DFT results

compound  symmetry  case  method  remark  result
the gas-phase dissociative ionization e⁻ + AlMe2(tBu) → AlMe2⁺ + tBu + 2 e⁻  -  -  CCSD(T)//ωB97X-D3(BJ)  not checked against measurements  thermochemical threshold at 0 K 9.19 eV
single O2 molecule in an interstitial position in amorphous 1:5 Ga-Zn oxide  -  void-edge site that at charge 0 holds triplet O2 bound end-on to Zn, O–Zn = 2.49 Å, distal O not bonded to a metal  HSE06 (relaxed in HSE06)  a learned potential made the glass; not checked against measurements, and a related check on crystals missed; one site in one model  (0/-2) level's depth below the conduction band minimum 0.52 eV; (0/-1) level's depth below the conduction band minimum 0.56 eV; (-1/-2) level's depth below the conduction band minimum 0.48 eV
gas-phase reaction Ti(vinyl)(NMe2)3 → Ti(NMe2)3 + vinyl  -  -  a collision-limit estimate on r²SCAN-D4//PBE0-D3(BJ)  not checked against measurements  log10 k∞ (s⁻¹), upper bound, 200 °C -14.5; log10 k∞ (s⁻¹), upper bound, 300 °C -8.7; log10 k∞ (s⁻¹), upper bound, 400 °C -4.7
a-HfO2 surface after ligand exchange of 1.7 OH/nm² by Cl, starting from 6.7 OH/nm²  -  surface area of 1.20 nm² per cell  r²SCAN+rVV10  a rebuilt layer, which a real surface needn't reach; from a provisional projection; one patch of a glass that a learned potential made  ICOHP_avg,before of retained Hf–O back bonds for surface Hf that ends up bonded to 1 added Cl -4.76 eV; mean ICOHP of the intact Hf–O back bonds after modification, for surface Hf bonded to 1 added Cl -4.54 eV
homogeneous gas-phase silylation step AlH(CH3)2 + SiH2Cl2 → Al(SiHCl2)(CH3)2 + H2  -  -  PBE0-D3(BJ)//ωB97X-D3(BJ)  not checked against measurements  activation enthalpy at 298 K relative to the separated reactants on the singlet surface 73.7 kJ/mol
amorphous indium-gallium oxide (3:1 In:Ga)  -  O atom (bonded to 4 In; 3.80 Å from the defect) at interstitial H (charge +1; as a hydroxyl; nearest metals In at 2.7 Å, In at 2.8 Å, In at 2.8 Å, In at 3.0 Å and In at 3.0 Å)  HSE06 on r²SCAN geometries  such values missed their lab check; a learned potential made the glass; includes a lasting rearrangement of the glass  C_Q (e²qQ/h) of ¹⁷O -3.01 MHz
InP  P63mc  extrinsic stacking fault on (0001)  DFT-r2SCAN  not checked against measurements  planar fault energy -32.0 mJ/m²; unrelaxed fault energy -31.4 mJ/m²
the gas-phase ion-pair formation e⁻ + n-C3F7 → CF3CF2CF⁺ (rearranged) + F⁻ + e⁻  -  parent molecule: heptafluoropropyl radical  ωB97M-V//ωB97X-D3(BJ)  not checked against measurements  thermochemical threshold at 0 K 10.48 eV
Co(0001) surface reaction iPr-MeAMD(ad) + H2O(ad) → H(iPr-MeAMD)(ad) + OH(ad)  -  HiPr-amd: N,N'-diisopropylacetamidine, iPr-amd: N,N'-diisopropylacetamidinate  optB88-vdW//rev-vdW-DF2  not checked against measurements  reaction energy with each species adsorbed separately -0.28 eV
PtCl2(CO) → PtCl2 + CO (gas phase)  -  -  CCSD(T)//ωB97X-D3(BJ)  not checked against measurements  BDE at 0 K 1.57 eV
low-density a-InGaZnO4 model with ρ = 5.24 g·cm⁻³  -  O atom (bonded to 1 In, 1 Ga and 1 Zn; 3.27 Å from the defect) at interstitial H (charge +1; as a hydroxyl; nearest metals Ga at 2.4 Å, Zn at 2.7 Å, Zn at 2.9 Å, Zn at 2.9 Å and Ga at 3.1 Å)  HSE06 on r²SCAN geometries  such values missed their lab check; a learned potential made the glass  C_Q (e²qQ/h) of ¹⁷O 5.24 MHz
hydroxylated monoclinic ZrO2(-111), with 4.5 bridging OH per nm²  -  HfCl4 adsorbed on a full inhibitor layer of ethanol (bound by EtOH + OH* → C2H5O* + H2O; 4.5 per nm²), 1.33 nm² cell  r²SCAN+rVV10  -  minimum Cl(molecule)–Zr(surface) distance 3.81 Å; z-position of the precursor Hf relative to the top heavy atom of the undisturbed layer 1.8 Å; Bader charge of the adsorbate 0.00 e